{"compound": "vanadium niobium boride (V4NbB4)", "space_group": "I4/m", "method": "r²SCAN", "calculated band gap [eV]": 0.0}
{"compound": "intermetallic Rh3CuTi4", "space_group": "P4/mmm", "method": "r²SCAN", "calculated band gap [eV]": 0.0}
{"compound": "C2F4S2", "space_group": "P21/c", "method": "HSE06+D3(BJ)", "remark": "doubtful: it relaxed to a cell whose proportions differ from the given one's by over 8%", "calculated band gap [eV]": 4.6}
{"compound": "lithium silver bismuth bromide (Li2AgBiBr6)", "space_group": "R3", "method": "HSE06", "calculated band gap [eV]": 3.6}